DFT results

At the DFT-r2SCAN level, an O atom (neighbours Ga at 1.85 Å (which has 4 O), Zn at 1.90 Å (4 O), Zn at 2.00 Å (4 O); 2.37 Å from the defect) at interstitial H (charge 0; as H on metal; nearest metals Zn at 1.9 Å, In at 2.0 Å, Ga at 2.6 Å, In at 2.9 Å and Zn at 3.0 Å) in amorphous multicomponent oxide with In, Ga and Zn cations in a mole ratio of 3:1:2 (remark: a learned potential made the glass; the structure isn't a minimum in HSE06; this form is never the stable one in HSE06) shows an oxygen-17 isotropic hyperfine coupling (HFC) of -20.5 MHz, a principal ¹⁷O HFCC (smallest in magnitude) of -1.7 MHz, an intermediate-magnitude ¹⁷O A-tensor principal component of -1.8 MHz and a principal value of A(¹⁷O) with the largest magnitude of -57.9 MHz.

According to HSE06 on r2SCAN geometries, an O atom (neighbours Ga at 1.83 Å (which has 4 O), Ga at 1.88 Å (4 O), In at 2.09 Å (4 O); 2.98 Å from the defect) at an O vacancy (charge +1; the missing O was bonded to 1 In and 2 Ga; nearest metals Ga at 1.8 Å, In at 2.0 Å, Ga at 2.5 Å, Ga at 3.4 Å and Ga at 3.5 Å) in a-In-Ga-O (cation ratio In:Ga = 1:5) (remark: not checked against measurements; a learned potential made the glass) has an oxygen-17 isotropic hyperfine coupling (HFC) of -80.0 MHz, a principal ¹⁷O HFCC (smallest in magnitude) of -68.0 MHz, an intermediate-magnitude ¹⁷O A-tensor principal component of -69.0 MHz and a principal value of A(¹⁷O) with the largest magnitude of -102 MHz.